ordered Cd₀.₂Hg₀.₈S₀.₂Se₀.₈ (Imm2, #44); PBEsol; Hill shear modulus 14.49 GPa; Hill-averaged Young's modulus 39.85 GPa; ν_VRH 0.375; aggregate compressional wave velocity V_P 3.109 km s⁻¹; transverse elastic wave velocity in the polycrystal 1.391 km s⁻¹; θ_D^el 153.9 K
Ni₂PtFe(1 0 0) surface (I4̄m2, #119), 3.6 Å slab; HSE06; theoretical E_gap 0.00 eV